DFT results

Within harmonic transition-state theory on optB88-vdW//rev-vdW-DF2, the reaction (CH3)2NNH2* → CH3N(CH2)NH2* + H* on Ru(0001) precovered with 4.9 C2H5 per nm² (1.02 nm² cell) (remark: the same calculation in rev-vdW-DF2 missed its lab check on clean surfaces' barriers; the layer has a lower arrangement that the search missed; the search may have missed a lower arrangement of the layer; any barrier to entering the layer is left out; may be too fast, as any rise to the separated fragments isn't counted) is found to have a log10(reaction probability per collision from the gas) at 300 °C, site blocking by the layer ignored of -3.5.
the reaction N2H4* → 2 NH2* on Rh(211) precovered with 1.7 (EtCp) per nm² (1.78 nm² cell) was studied in harmonic transition-state theory on RPBE//rev-vdW-DF2 (remark: any barrier to entering the layer is left out), where its log10(reaction probability per collision from the gas) at 300 °C, site blocking by the layer ignored equals -0.3.
Within harmonic transition-state theory on RPBE//rev-vdW-DF2, the reaction SiCl4* → SiCl3* + Cl* on Si-terminated CoSi2(111) precovered with 3.4 (EtCp) per nm² (1.49 nm² cell) (remark: the layer has a lower arrangement that the search missed; the barrier may be too low, as DFT didn't follow the whole path; may be too fast, as any rise to the separated fragments isn't counted) is found to have a log10(reaction probability per collision from the gas) at 300 °C, site blocking by the layer ignored of -27.3.
Within harmonic transition-state theory on r2SCAN+rVV10//rev-vdW-DF2, the reaction Mo(CH2CHCH2)Cp(CO)2* → MoCp(CO)2* + CH2CHCH2* on Mo(321) precovered with 10.8 NH per nm² (supercell area of 1.67 nm²) (remark: the same calculation in rev-vdW-DF2 missed its lab check on clean surfaces' barriers; only an estimate, as no saddle converged; may be too fast, as any rise to the separated fragments isn't counted) is found to have a log10(reaction probability per collision from the gas) at 300 °C, site blocking by the layer ignored of -8.9.
Within harmonic transition-state theory on RPBE//rev-vdW-DF2, the Cu(acac)2* → Cu(acac)* + acac* step on θ-phase CuAl2(001), Al-terminated, bearing 5.5 adsorbed C2H5 per nm² (1.83 nm² cell, acac: acetylacetonate) (remark: the surface itself rearranges; the layer rearranges into a higher form than its reference, and a lower one may exist; any barrier to entering the layer is left out; may be too fast, as any rise to the separated fragments isn't counted) is found to have a log10(reaction probability per collision from the gas) at 300 °C, site blocking by the layer ignored of -44.1.
the reaction SiH3N(CH3)2* → N(CH3)2* + SiH3* on Ni-terminated δ-Ni2Si(100) (axes b < a < c) precovered with 5.7 CO per nm² (supercell area of 1.05 nm²) was studied in harmonic transition-state theory on optB88-vdW//rev-vdW-DF2 (remark: the same calculation in rev-vdW-DF2 missed its lab check on clean surfaces' barriers; the layer rearranges into a higher form than its reference, and a lower one may exist; only an estimate, as no saddle converged; may be too fast, as any rise to the separated fragments isn't counted), where its log10(reaction probability per collision from the gas) at 300 °C, site blocking by the layer ignored equals -0.6.
Within harmonic transition-state theory on rev-vdW-DF2, SiH2I2(ads) → SiHI2(ads) + H(ads) on C54 TiSi2(111) (Si termination, CH3CH(CH3)O precoverage 4.4 nm⁻²) (supercell area of 1.36 nm²) (remark: this method missed its lab check on clean surfaces' barriers; the layer has a lower arrangement that the search missed; the surface itself rearranges; counts from the reactant's rearranged layer; the top may be too high, as its layer is in a higher form than the reactant's; the search may have missed a lower arrangement of the layer) is found to have a log10(reaction probability per collision from the gas) at 300 °C, site blocking by the layer ignored of -20.5.
the reaction NiCp2* → Ni(Cp)* + (Cp)* on Ni/Si-terminated NiSi(111) precovered with 2.6 H per nm² (1.54 nm² cell) was studied in harmonic transition-state theory on RPBE//rev-vdW-DF2 (remark: any barrier to entering the layer is left out; DFT didn't follow the whole path; may be too fast, as any rise to the separated fragments isn't counted), where its log10(reaction probability per collision from the gas) at 300 °C, site blocking by the layer ignored equals -16.7.
the reaction Al(N(CH3)2)3* → Al(N(CH3)2)2* + N(CH3)2* on Al-terminated RuAl(100) precovered with 11.2 F per nm² (1.61 nm² cell) was studied in harmonic transition-state theory on RPBE//rev-vdW-DF2 (remark: the barrier may be too high, as the path starts above the reactants' lowest state; the layer rearranges into a higher form than its reference, and a lower one may exist; the search may have missed a lower arrangement of the layer; any barrier to entering the layer is left out; may be too fast, as any rise to the separated fragments isn't counted), where its log10(reaction probability per collision from the gas) at 300 °C, site blocking by the layer ignored equals -5.2.
the surface reaction CH3CH(CH3)OH_ads → CH3CH(CH2)OH_ads + H_ads on Ir(111) with 2.9 × 10¹⁴ cm⁻² of preadsorbed CH2CHCH2 (supercell area of 1.03 nm²) was studied in harmonic transition-state theory on r2SCAN+rVV10//rev-vdW-DF2 (remark: the same calculation in rev-vdW-DF2 missed its lab check on clean surfaces' barriers; the layer rearranges into a higher form than its reference, and a lower one may exist; any barrier to entering the layer is left out; may be too fast, as any rise to the separated fragments isn't counted), where its log10(reaction probability per collision from the gas) at 300 °C, site blocking by the layer ignored equals -4.8.
Within harmonic transition-state theory on optB88-vdW//rev-vdW-DF2, MoOCl4* → MoCl4* + O* on Cl-precovered, Si-terminated tetragonal MoSi2(112) (6.5 Cl/nm²) (supercell area of 1.24 nm²) (remark: the same calculation in rev-vdW-DF2 missed its lab check on clean surfaces' barriers; the surface itself rearranges; the layer rearranges into a higher form than its reference, and a lower one may exist; may include a further rebuilding of the surface; the barrier may be far too high, as the top wasn't joined to the reactant; any barrier to entering the layer is left out; no saddle, as the path falls straight to the products; may be too fast, as any rise to the separated fragments isn't counted) is found to have a log10(reaction probability per collision from the gas) at 300 °C, site blocking by the layer ignored of -0.5.